Computed values

## Ti-site-substituted CaTiO3 in the perovskite structure (6 Sn per 8 f.u.), one quasi-random cell, stress-free
PBEsol results
remark: not checked against measurements
energy relative to 0.25 perovskite CaTiO3 + 0.75 perovskite CaSnO3: 31.8 meV per formula unit